Simulation summary

crystal, symmetry, method, result, experiment
Heusler Co2ZnGe, -, r2SCAN, magnetization M 0.00 Bohr magnetons per atom, -
rutile SnO2, P42/mnm, r2SCAN+rVV10, crystal density 6.95 g/cm^3; cohesive energy 5.01 eV/atom, "density = 6.994 g/cm³ (rutile), cohesive energy = 1381.1 kJ/mol (atomisation enthalpy at 298 K)"